We ran CCSD(T)//ωB97X-D3(BJ) on gaseous GeH2(NMe2) (name: (dimethylamido)dihydridogermanium) (remark: not checked against measurements) and found that its vertical IE is 7.07 eV, its adiabatic ionization energy is 6.37 eV, its vertical EA is 0.79 eV, its electron affinity (adiabatic) is 1.55 eV and its first VDE of the corresponding monoanion is 2.41 eV.